## Zr3As4O20 (space group P-1, no. 2), (1 -1 1)-oriented surface, terminated by O (out of 3 O) over 2 O (out of 3 O) and O, from the bulk band edges
r²SCAN results
CBM depth below vacuum: 5.80 eV

## half-Heusler PtDySb, (3 1 1)-oriented surface, terminated by Dy over Sb, from the bulk band edges
HSE06 results
remark: 4f levels left out
CBM depth below vacuum: 2.13 eV

## tetraindium tritelluride (space group Pnnm, no. 58), (1 2 0)-oriented surface, terminated by half a plane of Te over In, from the bulk band edges
HSE06 results
CBM depth below vacuum: 4.15 eV

## Ag2CdSnSe3S (space group Cm), (111) surface, ending in Ag over Se, from the bulk band edges
HSE06 results
CBM depth below vacuum: 5.07 eV

## cesium hydrosulfide (space group I4/m, no. 87), (1 0 1)-oriented surface, terminated by Cs over CsS2H, from the bulk band edges
r²SCAN+rVV10 results
CBM depth below vacuum: 1.02 eV

## strontium dodecahydro-closo-dodecaborate (space group P31c, no. 159), (11-20)-oriented surface, terminated by H (out of BH2) over H (out of BH), H, B (out of BH), BH, B, BH (out of BH2) and BH, from the bulk band edges
r²SCAN results
CBM depth below vacuum: 1.71 eV

## AlWO4 (space group Cmmm), (100) surface, ending in O over AlWO2, from the bulk band edges
HSE06 results
CBM depth below vacuum: 5.61 eV

## sodium telluride (space group Fm-3m, no. 225), (1 1 1)-oriented surface, terminated by Na over Te, from the bulk band edges
r²SCAN+rVV10 results
CBM depth below vacuum: 1.65 eV

## Zn2Si2SbAs3 (space group C2, no. 5), (1 0 0)-oriented surface, terminated by half a plane of SbAs over ZnSi, from the bulk band edges
r²SCAN results
CBM depth below vacuum: 4.18 eV

## C6H15NO8 (space group P2_1, no. 4), (0 0 1)-oriented surface, terminated by H (out of CH) over H, N, half a plane of H, half a plane of H, H, C, C (out of CH) and H2O, from the bulk band edges
HSE06 results
CBM depth below vacuum: -0.81 eV

## PX-phase lead titanate, (0 0 1)-oriented surface, terminated by half a plane of PbTiO3 over PbTiO3, from the bulk band edges
r²SCAN results
CBM depth below vacuum: 3.32 eV

## GaCu2BSe4 (space group I-4, no. 82), (1 0 2)-oriented surface, terminated by Se over Cu2GaBSe2, from the bulk band edges
HSE06 results
CBM depth below vacuum: 3.54 eV

## Co3Cr4P6O24 (space group P-1, no. 2), (0 1 0)-oriented surface, terminated by O (out of CrO3) over CrO2 (out of CrO3) and P, from the bulk band edges
HSE06 results
CBM depth below vacuum: 3.57 eV

## magnesium amidoborane monoammoniate (space group P2_1/c, no. 14), (0 0 1)-oriented surface, terminated by N (out of NH) over half a plane of H, H (out of NH) and HB, from the bulk band edges
HSE06 results
CBM depth below vacuum: 1.28 eV

## P2Se2O9 (space group Cc), (010) surface, ending in O (out of SeO2) over SeO (out of SeO2) and PO, from the bulk band edges
HSE06 results
CBM depth below vacuum: 5.03 eV

## Bi2SrO6 (space group P6_3/mcm, no. 193), (0001)-oriented surface, terminated by half a plane of Sr over 3 O, from the bulk band edges
HSE06 results
CBM depth below vacuum: 3.67 eV

## CuLa4LiO8 (space group Cmmm, no. 65), (0 1 0)-oriented surface, terminated by O over O and 2 La, from the bulk band edges
r²SCAN results
CBM depth below vacuum: 3.73 eV

## wurtz-stannite CdAg2SiS4, (1 1 0)-oriented surface, terminated by Cd over S, from the bulk band edges
r²SCAN results
CBM depth below vacuum: 4.05 eV

## C2H5CdN3O5S (space group P-1, no. 2), (1 1 0)-oriented surface, terminated by H over H, H, H, O, O, CN and H, from the bulk band edges
r²SCAN+rVV10 results
CBM depth below vacuum: 1.74 eV

## rock-salt silver chloride (space group Fm-3m, no. 225), (3 1 1)-oriented surface, terminated by half a plane of Ag over Cl, from the bulk band edges
HSE06 results
CBM depth below vacuum: 4.68 eV
experiment: AgCl (Fm-3m): electron affinity = 3 eV

## C18H12CuKN2O2 (space group P-1, no. 2), (0 1 1)-oriented surface, terminated by H (out of COH) over H (out of CH2), C (out of CuC2NH), CH (out of C4H), C (out of CH2), N, 2 H (out of CH2), 3 C (out of C4H), CuCNH (out of CuC2NH), CH (out of CH2), C, 2 C, CO (out of COH) and C2H, from the bulk band edges
r²SCAN+rVV10 results
CBM depth below vacuum: 2.36 eV

## lanthanum dicyanamide (space group Cmcm, no. 63), (0 0 1)-oriented surface, terminated by N over 2 C, from the bulk band edges
HSE06 results
CBM depth below vacuum: 2.82 eV

## Bi2LaO4I (space group P4/mmm, no. 123), (1 0 2)-oriented surface, terminated by O over O and LaBi2I, from the bulk band edges
r²SCAN results
CBM depth below vacuum: 4.12 eV

## NbCrGaO6 (space group P4_2nm, no. 102), (1 0 0)-oriented surface, terminated by 3 O over GaCrNb, from the bulk band edges
HSE06 results
CBM depth below vacuum: 6.52 eV

## TaAlCa2O6 (space group P2_1/c, no. 14), (0 0 1)-oriented surface, terminated by Ca2O2 over 2 O, from the bulk band edges
r²SCAN results
CBM depth below vacuum: 0.10 eV

## C7H6AgF3N4O3S (space group P2_1, no. 4), (1 0 0)-oriented surface, terminated by CO over F, from the bulk band edges
r²SCAN+rVV10 results
CBM depth below vacuum: 1.59 eV

## inverse spinel nickel gallate (space group Imma, no. 74), (0 0 1)-oriented surface, terminated by half a plane of Ga2O4 over Ga, from the bulk band edges
HSE06 results
CBM depth below vacuum: 5.94 eV

## RuCoF6 (space group R-3, no. 148), (01-12)-oriented surface, terminated by half a plane of F over 2 F, CoRu, 2 F, 2 F and 2 F, from the bulk band edges
r²SCAN+U results
CBM depth below vacuum: 6.64 eV

## RhAg2F5 (space group Cmcm, no. 63), (0 0 1)-oriented surface, terminated by AgF2 over RhF, from the bulk band edges
r²SCAN results
CBM depth below vacuum: 5.67 eV

## ZnGaAlO4 (space group Imma), (001) surface, ending in half a plane of Zn over Al2O4, from the bulk band edges
r²SCAN results
CBM depth below vacuum: 2.85 eV

## CoCu2Sr2O2Se2 (space group I4/mmm, no. 139), (1 0 1)-oriented surface, terminated by half a plane of Sr over Cu, from the bulk band edges
r²SCAN results
CBM depth below vacuum: 2.05 eV

## BiGaPd2Zr2 (space group I-42d, no. 122), (1 0 1)-oriented surface, terminated by Pd over ZrBi, Pd and ZrGa, from the bulk band edges
r²SCAN results
CBM depth below vacuum: 3.62 eV